Simulation summary

Compound & Symmetry & Theory & Remark & Result & measured \\
\hline
Si$_{7}$As & P-43m, No. 215 & r2SCAN & - & theoretical band gap 0.00 eV & - \\
CsLuF4 & P4/nmm & r2SCAN & - & electronic permittivity 2.17; lowest optical vibration at Γ -36 cm⁻¹; highest vibration at Γ, with the longitudinal shift 569 cm⁻¹ & - \\
AgP$_{2}$ (silver diphosphide) & P2$_{1}$/c, No. 14 & r2SCAN & - & formation energy -0.05 eV/atom & formation enthalpy = -11 kcal/mol (298 K) \\
triclinic TlGa$_{2}$AsSe$_{6}$ & P1 & r2SCAN+rVV10 & - & formation energy -0.44 eV/atom & - \\
KSeO$_{2}$F (potassium fluoroselenite) & Pc, No. 7 & r2SCAN & - & formation energy -1.63 eV/atom & - \\
zinc blende gallium(III) phosphide & - & HSE06 & - & formation energy -0.52 eV/atom & formation enthalpy = -101 kJ/mol \\
Tl$_{2}$WO$_{6}$Te & R3m, No. 160 & DD-r2SCANH with spin-orbit coupling & - & excess of the least direct gap over the band gap by DD-r2SCANH 0.50 eV & - \\
NbOCl$_{2}$ (niobium oxydichloride) & C2, No. 5 & r2SCAN+D4 & - & lowest optical vibration 103 cm⁻¹; highest vibration at Γ, with the longitudinal shift 881 cm⁻¹; total width of the hyperbolic ranges 470 cm⁻¹; lowest polar vibration 103 cm⁻¹ & - \\
ScSBr & P4$_{2}$/mmc, No. 131 & r2SCAN & - & theoretical band gap 1.72 eV & - \\
AlGaSe$_{2}$ & R3m, No. 160 & r2SCAN+rVV10 & - & density 4.29 g/cm³; energy above competing phases 33 meV/atom; cohesive energy 3.80 eV/atom & - \\
TiTlSbO$_{6}$ & P312, No. 149 & r2SCAN & - & volume 12.3 Å³/atom & - \\
TlGeSbO$_{6}$ & P312, No. 149 & r2SCAN & or more & electrons' distance to the next band at their edge 5.00 eV; electrons' least distance to the next band, among the states near their edge 5.00 eV & - \\